First-principles data

LuF3 (P63/mmc); LC-ωPBE; calculated min. direct gap 15.68 eV
Ca3ZnTaNbO9 (P3m1); DD-PBE0; calculated min. direct gap 5.344 eV
La2Y3LuO9 (P3m1), uniaxial [0001] strain of -2.4%; GGA-PBEsol; calculated min. direct gap 3.884 eV
Al2SSe2 (I4_1md), uniaxial [110] strain of -2.4%; rSCAN; calculated min. direct gap 3.099 eV
zirconium molybdate (C2/m), uniaxial [001] strain of +1.6%; HSE06+D3(BJ); calculated min. direct gap 4.455 eV
sodium chromate (R-3), +1% (0001) biaxial strain; GGA-PBEsol; calculated min. direct gap 2.957 eV
PdSeBr (C2/m); CAM-B3LYP; calculated min. direct gap 5.091 eV
C5H4N2O3Se2 (P-1); HSE06+D3; calculated min. direct gap 3.355 eV